DFT results

Q: What does DFT (r2SCAN) give for ZrGe2O6 [P42/mnm]?
A: The lattice thermal conductivity in its best direction at 300 K by the Boltzmann equation in r2SCAN is 10.80 W/(m K).

Q: What does DFT (r2SCAN) give for SrAl9ZrO15(BO3) [P63/m]?
A: The lattice thermal conductivity in its best direction at 300 K by the Boltzmann equation in r2SCAN is 8.55 W/(m K).